First-principles data

crystal; symmetry; functional; average volume per atom [Å^3/atom]
ordered Ta0.5Nb0.5Al3; C2/m, No. 12; DFT-LDA; 15.3
LiAg2; P-3m1, No. 164; PBE+D3(BJ); 15.8